DFT results

formula; symmetry; measured; method; remark; formation energy [eV/atom]
PtCuAl; #216; -; vdW-DF3-opt1; doubtful: it includes the strain energy of another functional's geometry; -0.42
Nb6Mn5Ru; #71; -; MS-B86bl; doubtful: it includes the strain energy of another functional's geometry; -0.18
PtPd3Te4Se4; #8; -; OFR2; doubtful: it includes the strain energy of another functional's geometry; -0.37
MnFePtNi3; P4mm; -; DFT (PBEsol); -; 0.00
ordered In0.25Ga0.75As; #38; -; DFT (LDA); doubtful: it includes the strain energy of another functional's geometry; -0.20
Ag2GeTe3; #36; -; r2SCAN+SOC; doubtful: it includes the strain energy of another functional's geometry; -0.08
calcium nitride hydride; #166; -; PET-OMat-S (machine-learned potential); -; -0.83
Sc4Rh2AuCu; R-3m; -; PET-MAD-S 1.6 (machine-learned potential); -; -0.81
Mg4AgGa5; #123; -; PET-OMat-S (machine-learned potential); -; -0.11
CaHgI2; R-3m; -; N12; doubtful: it includes the strain energy of another functional's geometry; -1.11
AlGa5Te6; Cm; -; r2SCAN+rVV10; -; -0.42
Zr2Nb2C3; #166; -; OFR2; doubtful: it includes the strain energy of another functional's geometry; -0.74
NaLiCaMgBr6; #146; -; hybrid DFT (HSE06); -; -1.85
CaNb3O8; #8; -; DFT (PBEsol); -; -2.80
Ta4Hf3VC6; #1; -; SevenNet-l3i5 (machine-learned potential); -; -0.71
PdCu2Sn2; #187; -; hybrid DFT (HSE06); doubtful: it includes the strain energy of another functional's geometry; -0.21
Nb5WMn4; #123; -; hybrid DFT (HSE06); doubtful: it includes the strain energy of another functional's geometry; 0.45
Mn5ZnGa4; P4/mmm; -; hybrid DFT (HSE06); doubtful: it includes the strain energy of another functional's geometry; -0.01
Ru2Ni; #63; -; rVV10; doubtful: it includes the strain energy of another functional's geometry; 0.07
CoPtCu4Al; #6; -; MACE-MPA-0 (machine-learned potential); -; -0.09
SrMoO4; P21/c; SrMoO4 (I41/a): formation enthalpy = -1561.1 kJ/mol (298 K); DFT (PBEsol); -; -2.56
Sc5In4Ga; P4/mmm; -; hybrid DFT (HSE06); doubtful: it includes the strain energy of another functional's geometry; -0.53
YPdNiIn; F-43m; -; MACE-MPA-0 (machine-learned potential); -; -0.57
Nb7Fe6 μ phase; -; -; MACE-MPA-0 (machine-learned potential); -; -0.11